HSE run on oxygen vacancy (V_O) close to the interface between amorphous SiO2 and amorphous InGaZnO4, 6.3 Å into the amorphous InGaZnO4 from interface 2, total charge +2, reaction: H in the O vacancy + H on a nearby anion → the vacancy + H2 (remark: one path at one site in one model; the reactants have a lower arrangement; not checked against measurements) finished: activation energy of the forward reaction = 0.74 eV